We ran SevenNet-l3i5 (machine-learned potential) on zinc tin nitride (P21/c, no. 14) and found that its bulk modulus is 122 GPa. When SiGe (Pmma, no. 51) (biaxial ε∥ = +2.4%, (100) plane) is calculated with r2SCAN+rVV10, the energy relative to the unstrained cell is 15.00 meV/atom and the mean in-plane stress, positive in tension is 4.548 GPa. We ran PBE on TaSi3C2Ge2 (Cm) (remark: doubtful: it includes the strain energy of another functional's geometry) and found that its formation energy is 0.12 eV/atom. We ran PBEsol on CsCl-type PdMg (Pm-3m, no. 221) (remark: doubtful) and found that its mean Fermi velocity is 6.105 10⁵ m/s.